## Cu3In2AlO6 [C2/m]
PBEsol results
ΔEf: -1.45 eV atom⁻¹

## ordered W₀.₂₅Mo₀.₇₅O₃ [Pm]
PBEsol results
remark: doubtful: it includes the strain energy of another functional's geometry
ΔEf: -1.97 eV atom⁻¹

## ordered In₀.₅Ga₀.₅Te [I222]
PET-MAD-S 1.6 (machine-learned potential) results
ΔEf: -0.32 eV atom⁻¹

## KLi₂AuO₂ (potassium lithium gold oxide) [Ama2]
MACE-MPA-0 (machine-learned potential) results
ΔEf: -1.19 eV atom⁻¹

## ordered CdSn₀.₅Ge₀.₅O₃ [R3]
PBE results
ΔEf: -1.42 eV atom⁻¹

## ordered W₀.₇₅Mo₀.₂₅TiSi₂ [Pm]
MACE-MPA-0 (machine-learned potential) results
remark: doubtful: it relaxed to a cell whose proportions differ from the given one's by over 8%
ΔEf: -0.42 eV atom⁻¹

## Cd4Mg2S3Se3 [P3m1]
PET-OMat-S (machine-learned potential) results
ΔEf: -0.86 eV atom⁻¹

## K2CdSe2O6 [R-3m]
PBE results
ΔEf: -1.29 eV atom⁻¹

## RbClF₂ [R3̄m]
PBEsol+D3 results
ΔEf: -1.83 eV atom⁻¹

## GeSi₅ [Imm2]
WC results
remark: doubtful: it includes the strain energy of another functional's geometry
ΔEf: 0.01 eV atom⁻¹

## ordered Ta₀.₂₅Nb₀.₇₅S₂ [P2/m]
SevenNet-0 (machine-learned potential) results
ΔEf: -0.83 eV atom⁻¹

## ordered In₀.₅Ga₀.₅AlO₃ [Pm]
r²SCAN results
remark: doubtful: it includes the strain energy of another functional's geometry
ΔEf: -2.49 eV atom⁻¹

## CaPbZr2O6 [P4/mmm]
PBEsol results
ΔEf: -2.88 eV atom⁻¹

## Au₃Mg intermetallic [Pm3̄m]
r²SCAN results
ΔEf: -0.40 eV atom⁻¹

## GeSSe [Pc]
LDA results
ΔEf: -0.30 eV atom⁻¹

## wurtzite GeC [P6₃mc], wurtzite starting geometry
PBEsol+D3(BJ) results
ΔEf: 0.35 eV atom⁻¹